DFT results

Calculations on an ordered alloy with titanium at a site fraction x = 1/16 on the silicon sublattice of Si (space group Fd-3m) (neutral Si15Ti cell of symmetry F-43m, in shear on (111) along [11-2], other stresses relaxed) with PBEsol (remark: the structure may change to another form before the highest stress) yield a Cauchy shear stress at 15.8% shear strain of 3.94 GPa. Calculations on ZrC (space group Fm-3m) (in shear on (110) along [1-10], other stresses relaxed) with PBEsol (remark: past the first instability in r2SCAN) yield a Cauchy shear stress at 14% shear strain of 23.7 GPa, a Cauchy shear stress at 17.5% shear strain of 27.4 GPa, a Cauchy shear stress at 21% shear strain of 30.0 GPa, a Cauchy shear stress at 24.5% shear strain of 31.4 GPa, a Cauchy shear stress at 28% shear strain of 31.8 GPa and a Cauchy shear stress at 31.5% shear strain of 30.9 GPa.